When the reaction O-H* + ZrCl4 → O-ZrCl3* + HCl at a full inhibitor layer of (dimethylamino)trimethylsilane (bound by SiMe3(NMe2) + H* → SiC3H9* + C2H7N; 2.5 per nm²), less one molecule per cell, on amorphous HfO2 with 6.7×10¹⁴ OH/cm² (1.19 nm² surface unit cell, gas-phase pressure of 10 Pa) is calculated with transition-state theory on optB88-vdW//r2SCAN+rVV10 (remark: not checked against measurements; one patch of a glass that a learned potential made; with estimated vibrations), the activation energy of the reaction from the adsorbed state, from the local Arrhenius slope at 250 °C is 0.78 eV, the decadic logarithm of the rate coefficient in s⁻¹ for reaction out of the adsorbed state at 250 °C is 5.6, the log10 of the reverse rate constant in s⁻¹ at 250 °C is 9.2 and the log10 of the reaction probability per impingement at T = 250 °C is 0.0. We ran transition-state theory on r2SCAN+rVV10 on dicarbonyl(cyclopentadienyl)(ethyl)ruthenium adsorbed on a full inhibitor layer of bis(dimethylamino)dimethylsilane (bound by SiMe2(NMe2)2 → SiC4H12N* + C2H6N*; 1.1 per nm²) on bare TiN(100) slab (1.78 nm² surface unit cell, gas-phase pressure of 10 Pa) (remark: not checked against measurements; its electronic state is in doubt; with estimated vibrations) and found that its log10(θ) at adsorption-desorption equilibrium for the intact molecule, 250 °C, reactions ignored is -6.5. When the reaction O-[C4H12NSi]* + HfCl4 → O-HfCl3* + [C4H12NSi]Cl at a full inhibitor layer of bis(dimethylamino)dimethylsilane (bound by SiMe2(NMe2)2 + H* → SiC4H12N* + C2H7N; 2.1 per nm²) on amorphous SiO2 with 4.1×10¹⁴ OH/cm² (1.45 nm² surface unit cell, gas-phase pressure of 10 Pa) is calculated with transition-state theory on optB88-vdW//r2SCAN+rVV10 (remark: not checked against measurements; from a constrained structure, not a true saddle; one patch of a glass that a learned potential made; other bonds change too; the slab has a lower form; with estimated vibrations), the log10 of the site-normalized net reaction rate in s⁻¹ at 350 °C, with competing channels neglected is -2.7.